When La2AuZnGe2 in Pmm2, orthorhombic is calculated with r²SCAN, the main component V_zz of the EFG tensor at Zn is 2.78 ×10²¹ V/m², the EFG asymmetry (Zn) is 0.29, the unsigned quadrupole coupling constant (QCC) of Zn is 8.20 MHz and the highest Zn NQR frequency is 2.42 MHz.